First-principles data

- Mg2Al2Se4S (space group P-3m1), at 300 K: r²SCAN+rVV10 frequency below which heat is carried in 100 nm grains (50%) 83 cm-1, frequency below which heat is carried in 100 nm grains (90%) 140 cm-1
- cubic Ba₂CePtO₆ (space group Fm3̄m), absolute temperature 600 K: DFT (r2SCAN) frequency below which heat is carried in 100 nm grains (50%) 103 cm-1, frequency below which heat is carried in 100 nm grains (90%) 294 cm-1
- MnHfO3 (space group R-3), at 600 K: r²SCAN+U frequency below which heat is carried in 100 nm grains (50%) 67 cm-1, frequency below which heat is carried in 100 nm grains (90%) 219 cm-1
- hexagonal Sm₃BeCrS₇ (space group P6₃), absolute temperature 300 K: DFT (r2SCAN) frequency below which heat is carried in 100 nm grains (50%) 48 cm-1, frequency below which heat is carried in 100 nm grains (90%) 175 cm-1
- rhombohedral BaMg₂(AsO₄)₂ (space group R3̄), absolute temperature 300 K: DFT (r2SCAN) frequency below which heat is carried in 100 nm grains (50%) 108 cm-1, frequency below which heat is carried in 100 nm grains (90%) 340 cm-1
- CoPdPt2O6 (space group Cmmm), at 600 K: r²SCAN+U frequency below which heat is carried in 100 nm grains (50%) 123 cm-1, frequency below which heat is carried in 100 nm grains (90%) 389 cm-1
- trigonal WMoTe₂Se₂ (space group P3m1), absolute temperature 600 K: r²SCAN+rVV10 frequency below which heat is carried in 100 nm grains (50%) 65 cm-1, frequency below which heat is carried in 100 nm grains (90%) 112 cm-1
- cubic MoO₂ (space group Fm3̄m), absolute temperature 300 K: r²SCAN+U frequency below which heat is carried in 100 nm grains (50%) 190 cm-1, frequency below which heat is carried in 100 nm grains (90%) 477 cm-1
- Gd7YO12 (space group I212121), at 300 K: DFT (r2SCAN) frequency below which heat is carried in 100 nm grains (50%) 59 cm-1, frequency below which heat is carried in 100 nm grains (90%) 130 cm-1
- LiSrAlF₆ (LiSAF), absolute temperature 300 K: DFT (r2SCAN) frequency below which heat is carried in 100 nm grains (50%) 60 cm-1, frequency below which heat is carried in 100 nm grains (90%) 163 cm-1
- Nb2Ir2InSb (space group I-42d), at 300 K: DFT (r2SCAN) frequency below which heat is carried in 100 nm grains (50%) 82 cm-1, frequency below which heat is carried in 100 nm grains (90%) 178 cm-1
- monoclinic Hg₂ZnTe₃ (space group Cc), absolute temperature 300 K: r²SCAN+rVV10 frequency below which heat is carried in 100 nm grains (50%) 23 cm-1, frequency below which heat is carried in 100 nm grains (90%) 72 cm-1
- monoclinic Sr₃Ga₂N₄ (space group C2/c), absolute temperature 600 K: DFT (r2SCAN) frequency below which heat is carried in 100 nm grains (50%) 61 cm-1, frequency below which heat is carried in 100 nm grains (90%) 201 cm-1
- pyroxene CaNiGe₂O₆, absolute temperature 300 K: r²SCAN+U frequency below which heat is carried in 100 nm grains (50%) 88 cm-1, frequency below which heat is carried in 100 nm grains (90%) 231 cm-1
- orthorhombic In₅As₃S₃ (space group Pmm2), absolute temperature 600 K: r²SCAN+rVV10 frequency below which heat is carried in 100 nm grains (50%) 38 cm-1, frequency below which heat is carried in 100 nm grains (90%) 107 cm-1
- tetragonal BaBe₂N₂ (space group I4/mcm), absolute temperature 300 K: DFT (r2SCAN) frequency below which heat is carried in 100 nm grains (50%) 312 cm-1, frequency below which heat is carried in 100 nm grains (90%) 542 cm-1
- spinel CdFe₂O₄ (space group Fd3̄m), absolute temperature 600 K: r²SCAN+U frequency below which heat is carried in 100 nm grains (50%) 74 cm-1, frequency below which heat is carried in 100 nm grains (90%) 229 cm-1
- La2NSeF (space group C2/m), at 300 K: DFT (r2SCAN) frequency below which heat is carried in 100 nm grains (50%) 62 cm-1, frequency below which heat is carried in 100 nm grains (90%) 189 cm-1
- wurtzite AlSb (space group P6₃mc), absolute temperature 300 K: r²SCAN+rVV10 frequency below which heat is carried in 100 nm grains (50%) 74 cm-1, frequency below which heat is carried in 100 nm grains (90%) 124 cm-1
- ZnSnAs2 (space group P-4m2), at 300 K: r²SCAN+rVV10 frequency below which heat is carried in 100 nm grains (50%) 61 cm-1, frequency below which heat is carried in 100 nm grains (90%) 125 cm-1
- YAM (Y₄Al₂O₉), absolute temperature 300 K: DFT (r2SCAN) frequency below which heat is carried in 100 nm grains (50%) 64 cm-1, frequency below which heat is carried in 100 nm grains (90%) 203 cm-1
- monoclinic YP₅O₁₄ (space group C2/c), absolute temperature 600 K: DFT (r2SCAN) frequency below which heat is carried in 100 nm grains (50%) 47 cm-1, frequency below which heat is carried in 100 nm grains (90%) 440 cm-1
- rhombohedral Cu₄SnP₁₀ (space group R3m), absolute temperature 600 K: DFT (r2SCAN) frequency below which heat is carried in 100 nm grains (50%) 126 cm-1, frequency below which heat is carried in 100 nm grains (90%) 180 cm-1
- CaTa2O6 (space group C2/m), at 300 K: DFT (r2SCAN) frequency below which heat is carried in 100 nm grains (50%) 84 cm-1, frequency below which heat is carried in 100 nm grains (90%) 338 cm-1